DFT results

Calculations on NbSbS2 [R-3m] with LDA yield a magnetic moment per atom of 0.00 Bohr magnetons per atom.

Calculations on Ho₂CuSb₄ [C2/m, #12] with r2SCAN+rVV10 yield a degree of current spin polarization (negative when minority-spin dominated) of 0.0 %, an RMS Fermi velocity vF,rms of 8.03 10⁵ m/s, a min. plasma freq. over all directions of 1.27 eV, a ρ0λ of 25.5 10⁻¹⁶ Ω m², a best-axis resistivity scaling figure of merit ρ0 × λ of 17.1 10⁻¹⁶ Ω m² and a ρλ along the worst axis of 170.7 10⁻¹⁶ Ω m².

Calculations on PbSeO4 [Pmn21] with r²SCAN yield a r2SCAN electronic dielectric constant of 3.64.

Calculations on CaAlTeBr₃ [P3m1, #156] with r²SCAN yield a volume of 34.2 A^3/atom.

With r²SCAN, we obtain for lanthanum nickel borocarbide [I4/mmm, #139] a theoretical density of 6.90 g/cm3, a formation energy with respect to competing phases of 3 meV/atom, a cohesive energy (E_coh) of 6.01 eV/atom and a density of states at the Fermi level of 0.36 per eV per atom.

With a relaxation time of 10 fs in r2SCAN, we obtain for platinum(II) iodide [Pnnm, #58] (temperature: 300, doping: 18) a power factor S²σ at optimal electron doping at 300 K for a relaxation time of 10 fs of 63.0 μW/(cm K²) and a power factor S²σ at optimal hole doping at 300 K for a relaxation time of 10 fs of 27.7 μW/(cm K²).

With GGA-PBEsol, we obtain for AgCu₂S₂ [P4̄2₁m, #113] (wavelength: 633, thickness: 200) a CIELAB yellow-blue coordinate b* of -10, a C*ab of 11, a solar absorptance of a flat surface of 66 %, a visible light transmission (VLT) at 200 nm film thickness of 6 %, a bandwidth of hyperbolic dispersion of 0.00 eV and a ΔR between polarizations at 633 nm of 5 points.

With r²SCAN, we obtain for SrMgTaN₃ [Cc, #9] a formation enthalpy of -1.31 eV/atom.

Calculations on CeRhGeN [P4/nmm, #129] with r²SCAN yield a room-temperature resistivity of 29.4 uOhm cm.

With r2SCAN's bands fitted to HSE06's (with spin-orbit coupling), we obtain for LuCuTe₂ [P3m1, #156] (temperature: 600, bands: hse06, doping: 20) a HSE06+SOC band gap of the bands used (negative for band overlap) of 0.95 eV.

Calculations on K2CuAlF6 [Fm-3m] with r²SCAN yield a volume of 13.1 A^3/atom.

Calculations on LiCaHg [P6̄m2, #187] with GGA-PBEsol yield a theoretical density of 5.62 g/cm3 and a density of states at the Fermi level of 0.61 per eV per atom.

With r²SCAN, we obtain for DyBiThO₂ [P4/nmm, #129] a volume of 20.5 A^3/atom.

When TlF (Pbcm) is measured, the density is 8.23 g/cm³ (277 K) and the cohesive energy is 582 kJ/mol (heats of formation). Calculations on thallium fluoride [P4̄3m, #215] with r2SCAN+rVV10 yield a theoretical density of 8.90 g/cm3, a formation energy with respect to competing phases of 36 meV/atom and a cohesive energy (E_coh) of 3.47 eV/atom.

Calculations on RbYO2 [P63/mmc] with Pollmann-Büttner model on r2SCAN+rVV10, with the ions' screening yield a binding energy of the direct exciton including lattice screening of 0.2381 eV and a direct exciton radius including ionic screening of 3.8 Å.

Calculations on Hg₃ZrSe₂Cl₆ [P2₁/c, #14] with an independent-particle absorption spectrum (r2SCAN+rVV10, shifted to HSE06's gap) yield a Δn at 589 nm of 0.129, a n(589 nm) of 2.30 and a calculated blueshift of the optical absorption onset from the electronic band gap of 0.24 eV.

Calculations on Tl₂PdSiS₄ [I4/mcm, #140] with HSE yield a calculated Eg (direct) of 1.48 eV.

With r2SCAN+rVV10, we obtain for Ca₂La₄Ge₂I₇ [C2/m, #12] a theoretical density of 4.90 g/cm3, a cohesive energy (E_coh) of 4.21 eV/atom and a density of states at the Fermi level of 0.335 per eV per atom.

Calculations on NaGeCl3 [R3c] with r²SCAN yield a volume of 26.5 A^3/atom.

Calculations on MgTl [R3̄m, #166] with PBEsol, fully quasi-harmonic yield a mean linear thermal expansion coefficient at 300 K (full QHA, PBEsol) of 36.3 ppm/K.

Calculations on LiRaCl₃ [P4/mbm, #127] with HSE yield a calculated E_gap of 6.03 eV.

With r²SCAN, we obtain for Zr₃MoC₄ [R3̄m, #166] a calculated E_gap of 0.00 eV.

Calculations on Ta₆Sn₂B [P6̄2m, #189] with r²SCAN yield a formation enthalpy of -0.20 eV/atom.

Calculations on KB₅C [P4mm, #99] with r²SCAN yield a formation enthalpy of -0.20 eV/atom.